compound	symmetry	system	functional	remark	formation energy [eV/atom]
trigonal SnGe2	P3m1, No. 156	-	r²SCAN	-	0.1
monoclinic CuPtCo2	Cm, No. 8	-	BLYP	doubtful: it includes the strain energy of another functional's geometry	0.1
monoclinic ZrHfCl8	P2, No. 3	-	PET-OMAD-S+D3(BJ) (machine-learned potential)	-	-1.9
PtWSe4	-	2D sheet	GGA-PBE	-	-0.2